* 3C-SiC: PBE+D3 (remark: doubtful: it includes the strain energy of another functional's geometry) energy relative to the Cm phase -858.2 meV/atom